We ran rev-vdW-DF2 on SiH$_{3}$SiH$_{2}$SiH$_{2}$ on Si-terminated CoSi$_{2}$(111) with 5.4 Co atoms per nm² preadsorbed (1.12 nm² cell) (remark: this method missed its lab check on clean surfaces; an adsorbate has partly split) and found that its formation energy (against SiH4(g) and H2(g)) is -3.90 eV.
We ran rev-vdW-DF2 on the AlCl3* → AlCl2* + Cl* step on Al-terminated Al3Ta(110) at a CH3 precoverage of 8.6 nm⁻² (1.4 nm² cell) (remark: this method missed its lab check on clean surfaces' barriers; the layer has a lower arrangement that the search missed; any barrier to entering the layer is left out; no saddle was found on the path) and found that its energy of the proposed path's top relative to the gas-phase reactant is 0.93 eV.
When Zr(NMe2)4 adsorbed on bare Cu(100) (coverage 0.99 per nm², intact) is calculated with r2SCAN+rVV10, the deformation energy of the surface is 0.26 eV, the deformation energy of the adsorbate is 1.02 eV, the interaction energy of the deformed adsorbate and surface is -3.61 eV and the nonlocal dispersion term of the adsorption energy is -1.16 eV.
When an O atom (bonded to 1 In and 2 Ga; 2.20 Å from the defect) at interstitial H (charge +1; as a hydroxyl; nearest metals Ga at 2.5 Å, In at 2.7 Å, Ga at 2.9 Å, In at 3.1 Å and Zn at 3.1 Å) in amorphous InGaZnO$_{4}$ generated with a cooling rate of 3 K/ps is calculated with r²SCAN (remark: such values missed their lab check; a learned potential made the glass; the sign means little, as η is near 1), the quadrupole coupling C_Q of ¹⁷O is 3.64 MHz and the field-gradient asymmetry η is 1.
We ran HSE06 on diffusion of the Zn$_{\mathrm{Be}}$-V$_{\mathrm{Be}}$ complex in α-BeO (path: the lowest for long-range travel within one plane, charge -2) (remark: a rival form or path lies close; not checked against measurements) and found that its migration volume (positive if pressure raises the barrier) is -0.2 Å³, its slope of the migration barrier with tensile biaxial strain in the (001) plane is -7 meV/%, its slope of the migration barrier with tensile strain under uniaxial stress along [100] (minimum over orientations) is -46 meV/% and its slope of the migration barrier with tensile strain under uniaxial stress along [100] (maximum over orientations) is 65 meV/%.
When Mn-for-Si substitution at the Si-terminated CoSi$_{2}$(111)/N-terminated TaN(0001) (WC-type) CSL interface (substituting for Si 3.6 Å from the interface plane, one solute atom per 0.86 nm², matched at 7:12 surface cells, rotated by 10.9°, TaN strained by -2.2% and -2.2%) is calculated with r²SCAN (remark: not checked against measurements; an idealized interface, with no sites tried inside the TaN; a lower structure may exist; the clean interface may be only metastable), the segregation energy from a substitutional site in bulk CoSi2 (negative if bound) is -0.37 eV.
When the reaction Ti-O + H2 → Ti-H + H-O of one molecule with one Ti-O bond in amorphous SrTiO3 (at one 1.74 Å bond picked as typical, with the attacked Ti bonded to 5 O, and the leaving O to 1 Ti and 3 Sr at angles of 111°, 127° and 142° to the bond) is calculated with transition-state theory on r2SCAN+rVV10 (remark: not checked against measurements; a learned potential made the glass; other bonds change too; may be several orders of magnitude too high; the search is unsure in glasses with a metal; reducing the cations instead may be far more favourable; includes the molecule's move from another atom, where it may react more easily; the attacked bond doesn't fully break; no tunnelling or back reaction), the log10 of the rate constant in s⁻¹ (once the molecule is beside the bond, 25 °C) is -4.1.
When LiF (#225) (in tension along [100], other stresses relaxed) is calculated with r²SCAN, the Young's modulus (at small strain) is 119 GPa.
We ran ωB97M-V/C-PCM//B3LYP-D4 on the reaction of Si(OH)F$_{2}$-OH with the H$_{2}$PO$_{4}$⁻ ion in water that breaks the Si-O bond (3 further explicit waters, etchant at 1 mol/L, associative path) (remark: this method missed its lab check; the change with temperature is unreliable) and found that its log10 of the Eyring rate per bond in s⁻¹ (80 °C, 1 mol/L of etchant) is 6.2 and its log10 of the Eyring rate per bond in s⁻¹ (160 °C, 1 mol/L of etchant) is 7.1.
We ran transition-state theory on HSE06-D3(BJ)//r2SCAN+rVV10 with a CCSD(T) cluster correction on the reaction O-SiHMe2* + H2O → O-SiMe2(OH)* + H2 (co-reactant's ligand exchange; following O-H* + SiH2Me2 → O-SiHMe2* + H2; the grafted Si is bonded to one O of the surface) on α-cristobalite SiO2(101) with 4.9 single silanols per nm² (1.63 nm² cell) (remark: r2SCAN+rVV10 missed its lab check on barriers) and found that its log10 of the rate constant of crossing the barrier in s⁻¹ (from the adsorbed state, 300 °C) is -4.2 and its log10 of the rate constant of crossing the barrier in s⁻¹ (from the adsorbed state, 400 °C) is -2.2.
We ran HSE06 on an interstitial rhodium atom (Rh$_{\mathrm{i}}$) in GaN (charge 0, spin 1/2, about C1 symmetry, nucleus: Ga with 4 N at 1.85 to 1.95 Å, 3.52 Å from the atom with the most spin) and found that its quadrupole coupling eQVzz/h of ⁶⁹Ga is -16.8 MHz, its field-gradient asymmetry η is 0.10, its net spin on the atom (in its Voronoi cell) is 0.011 electrons, its net s spin on the atom (in its PAW sphere) is 0.003 electrons, its net p spin on the atom (in its PAW sphere) is 0.006 electrons and its net d spin on the atom (in its PAW sphere) is 0.004 electrons.
We ran rev-vdW-DF2 on the band of the S-H stretch of hydrogen-bonded SH2 bonded to Zn (the higher in wavenumber of 2 such; one mode per cell) at the reacting site before the step S-H* + HfCl4 → S-HfCl3* + HCl on cubic (zinc-blende) ZnS(110) with H$_{2}$S adsorbed two-thirds molecularly and one-third dissociatively as SH and H, at one molecule per surface Zn site (1.2 nm² cell) and found that its harmonic wavenumber is 2168 cm-1.
When gaseous PtI3 (name: platinum triiodide) is calculated with binary-encounter-Bethe (BEB) theory on G0W0 levels//ωB97X-D3(BJ) (remark: not checked against measurements), the peak total electron-impact ionization cross section is 23.2 Å² and the electron energy at the peak of the ionization cross section is 58 eV.
When a Ga atom (bonded to 4 O; to 5 O without the defect; 3.76 Å from the defect) at an O vacancy (charge +2; the missing O was bonded to 3 Ga; nearest metals Ga at 1.9 Å, Ga at 1.9 Å, Ga at 2.0 Å, Ga at 3.1 Å and Ga at 3.2 Å) in amorphous-phase Ga$_{2}$O$_{3}$ is calculated with LAK on r2SCAN geometries (remark: such values missed their lab check; a learned potential made the glass), the quadrupole coupling C_Q of ⁷¹Ga is -18.6 MHz.
We ran HSE06 on substitutional N on an O site with added H near the amorphous Al$_{2}$O$_{3}$/amorphous InGaZnO$_{4}$ interface (6.6 Å into the amorphous InGaZnO4 from interface 2) (remark: one site in one model; includes a wider rearrangement of the stack; an unsure charge correction; the passivant doesn't stay bonded at the defect; its depth differs with its charge; not checked against measurements) and found that its binding energy (positive if bound) relative to a free H atom (Fermi level at the VBM of amorphous InGaZnO4) is 5.33 eV and its binding energy (positive if bound) relative to a free H atom (Fermi level at mid-gap of amorphous InGaZnO4) is 4.02 eV.
When an In atom (bonded to 7 O at 2.15 to 2.60 Å) in amorphous In-Ga oxide (In:Ga = 2:1) (defect-free, quenched sample 5) is calculated with r2SCAN with semicore states (remark: such values missed their lab check, which had only other elements; a learned potential made the glass), the quadrupole coupling C_Q of ¹¹⁵In is 234 MHz.
When C on Si's site next to Ga on Si's site in 4H-SiC (P63mc) (4H polytype, charge 0, spin 1/2, on the hexagonal site of Si and the quasi-cubic site of Si, about Cs symmetry, nucleus: C with 4 C at 1.59 to 1.68 Å, part of the defect, 1.59 Å from the atom with the most spin) is calculated with DD-PBE0 on HSE06 geometries, the isotropic ¹³C hyperfine coupling a is -14.7 MHz, the axial ¹³C hyperfine coupling b (A∥ = a + 2b) is 0.99 MHz and the net spin on the atom (in its Voronoi cell) is -0.001 electrons.
When vanadium substituting for hafnium in monoclinic HfO$_{2}$ (charge +2, spin 1/2, about C1 symmetry, nucleus: Hf with 7 O at 2.02 to 2.25 Å, 2.2 Å from the atom with the most spin) is calculated with DD-PBE0 on HSE06 geometries (remark: hardly checked against measurements for such a metal; a lower, rearranged state exists; the isotropic part lacks core polarization), the isotropic ¹⁷⁷Hf hyperfine coupling a is -13.1 MHz and the axial ¹⁷⁷Hf hyperfine coupling b (A∥ = a + 2b) is -0.74 MHz.
When one impact of a neutral 25 eV Xe atom on (100)-oriented silicon with 13.5 × 10¹⁴ fluorine atoms/cm² added to its bare p(2×2) asymmetric-dimer surface (incident along the normal, on a line that passes 0.72 Å from F 1.0 Å above the top and 1.81 Å from Si 0.2 Å below the top, slab at 0 K, depths below the host's highest atom, negative above it) is calculated with r2SCAN molecular dynamics (remark: the total energy wasn't well conserved; one trajectory, not a mean), the kinetic energy of the slab (at 1.3 fs) is 0.00 eV, the kinetic energy of the slab (at 11.6 fs) is 0.00 eV, the kinetic energy of the slab (at 22.4 fs) is 0.05 eV, the kinetic energy of the slab (at 33.6 fs) is 1.29 eV, the kinetic energy of the slab (at 38.6 fs) is 3.12 eV and the kinetic energy of the slab (at 47.7 fs) is 7.73 eV.
We ran DLPNO-CCSD(T)/CBS//B3LYP-D4 plus ωB97M-V/SMD solvation on the aqueous cleavage of the Si-P bond of SiH2(OH)-PH2 (a cluster model of phosphorus-doped silicon) by HF with H3O⁺ (3 further explicit waters, etchant at 1 mol/L, its parts already together, associative path) (remark: this method missed its lab check; no saddle was found, so a constrained structure stands in for it; in ωB97M-V/SMD it lies below a neighboring minimum, so is no barrier from that side) and found that its Gibbs energy of the third transition state relative to the separated reactants (Si-O forms, 25 °C) is -4.8 kJ/mol.
When Sn on Ru's site in RuSi (Pm-3m) (rich limits set by the pure elements or spontaneous vacancies, ignoring other compounds) is calculated with RPBE on r2SCAN geometries (remark: not checked against measurements; may not be converged with the cell's size), the solution energy (Ru-rich, Sn from bulk Sn) is 4.98 eV and the solution energy (Si-rich, Sn from bulk Sn) is 4.51 eV.
When silicon hopping between interstitial positions in rhombohedral LaAlO$_{3}$ (#167) (path: the lowest for long-range travel, charge 0) is calculated with HSE06 (remark: rough, as the host's stress is far from linear; depends on the cell's size; a rival form or path lies close; not checked against measurements), the migration volume (positive if pressure raises the barrier) is 13.6 Å³, the slope of the migration barrier with tensile biaxial strain in the (001) plane is -330 meV/%, the slope of the migration barrier with tensile strain under uniaxial stress along [100] (minimum over orientations) is -260 meV/% and the slope of the migration barrier with tensile strain under uniaxial stress along [100] (maximum over orientations) is 107 meV/%.
We ran r2SCAN+rVV10 on rescaled r2SCAN geometries on Cl at a vacancy trap on the C sublattice of HfC (#225) (Cl next to 6 Hf) (remark: not checked against measurements) and found that its binding energy of interstitial Cl to the vacancy (positive if they attract, without zero-point energy) is 5.46 eV and its binding energy of interstitial Cl to the vacancy (positive if they attract, with zero-point energy from r2SCAN) is 5.46 eV.
We ran HSE06 on Pd on As's site in monoclinic As2Se3 (P21/c) (on the 4e site with 3 Se neighbours at a mean 2.42 Å) (remark: a further charge may be stable) and found that its highest stable charge is 1 e.
When a single Ta adatom on 1.5% biaxially tensile-strained Al(111) is calculated with r2SCAN+rVV10 (remark: this method missed its lab check on metal adatoms; one such structure, met by chance), the adsorption energy from the free atom, once it has entered or rearranged the surface is -7.557 eV.
We ran r2SCAN-D4/SMD//B3LYP-D4 on aqueous germanium–hydrogen bond oxidation in the Ge(SiH$_{3}$)$_{2}$(OH)–H cluster model of SiGe with HO$_{2}$⁻ as the oxidizing agent (3 further explicit waters, etchant at 1 mol/L, one-step oxidation) (remark: this method missed its lab check) and found that its Gibbs energy of the reactant complex relative to the separated reactants (25 °C) is 17.7 kJ/mol, its Gibbs energy of the transition state relative to the separated reactants (Ge-O forms, H-O forms, Ge-H breaks, O-O breaks and H transfer, 25 °C) is 62.3 kJ/mol and its Gibbs energy of the product complex relative to the separated reactants (25 °C) is -362.3 kJ/mol.
When scandium substituting for rhodium (Sc$_{\mathrm{Rh}}$) in RhSi (#62) (rich limits set by the pure elements or spontaneous vacancies, ignoring other compounds) is calculated with optB86b-vdW on r2SCAN geometries (remark: not checked against measurements), the solution energy (Rh-rich, Sc from bulk Sc) is 1.03 eV and the solution energy (Si-rich, Sc from bulk Sc) is -0.53 eV.
We ran PBEsol on r2SCAN geometries on the model's 47 W atoms bonded to 14 W in the electrode in a stack of metal-insulator-metal structure with W(110) electrodes and an amorphous Al$_{2}$O$_{3}$ dielectric (remark: atoms' shifts narrowly missed their lab check; one small model of the interface; the stack has a lower, rebuilt form) and found that its mean initial-state W 4f binding-energy shift (relative to the mean line inside the electrode) is 0.00 eV, its lowest initial-state W 4f binding-energy shift (relative to the mean line inside the electrode) is -0.06 eV and its highest initial-state W 4f binding-energy shift (relative to the mean line inside the electrode) is 0.06 eV.
We ran HISS on aluminum substituting for silicon adjacent to oxygen substituting for nitrogen (Al$_{\mathrm{Si}}$–O$_{\mathrm{N}}$) in beta-Si$_{3}$N$_{4}$ (on the N site with 3 Si neighbours at a mean 1.73 Å, net spin 0 μB at charge 0 and 1 μB at charge -1) (remark: one charge is never the lowest (negative U); such values missed their lab check) and found that its vertical photoionization energy (electron release from charge -1) is 4.31 eV and its vertical emission energy if radiative (hole capture at charge -1) is 2.32 eV.
We ran LAK on r2SCAN geometries on an O atom (bonded to 1 In and 2 Ga; 2.70 Å from the defect) at an O vacancy (charge 0; the missing O was bonded to 2 Ga and 1 Zn; nearest metals Ga at 1.3 Å, Zn at 1.9 Å, Ga at 2.7 Å, Zn at 2.8 Å and In at 3.4 Å) in a-InGaZnO (In:Ga:Zn = 2:1:2) (remark: such values missed their lab check; a learned potential made the glass; includes a lasting rearrangement of the glass) and found that its quadrupole coupling C_Q of ¹⁷O is 5.55 MHz.
When a near-interface V_Ga for Si$_{3}$N$_{4}$ on polar-face Al$_{0.25}$Ga$_{0.75}$N (3.2 Å into the Al0.25Ga0.75N from interface 1, the metal face, (0001), of Al0.25Ga0.75N against Si3N4, at a site bonded to 4 N) is calculated with TASK (remark: one site in one model; a broken-symmetry spin state; the same calculation in HSE06 missed its lab check), the effective correlation energy U (charge 0) is 0.80 eV.
When intact adsorbed acetylacetone (enol) on bare (111) face of Cu$_{2}$O (coverage 0.81 per nm²) is calculated with r2SCAN on r2SCAN+rVV10 geometries (remark: another termination may be more stable; the surface is metastable, as it has a lower form; includes a rearrangement of the slab), the shift of the vacuum level by the adsorbate (relative to the adsorbate-free surface) is -1.38 eV.